CrMoSiO6 (P42nm) by r²SCAN+U -> rms vibrational amplitude of chromium along a single axis at T = 298 K 0.050 Å, rms vibrational amplitude of molybdenum along a single axis at T = 298 K 0.047 Å, rms vibrational amplitude of silicon along a single axis at T = 298 K 0.053 Å, rms vibrational amplitude of oxygen along a single axis at T = 298 K 0.062 Å
MnSc2O4 (Fd-3m, No. 227) by r²SCAN+U -> rms vibrational amplitude of manganese along a single axis at T = 298 K 0.076 Å, rms vibrational amplitude of scandium along a single axis at T = 298 K 0.068 Å, rms vibrational amplitude of oxygen along a single axis at T = 298 K 0.072 Å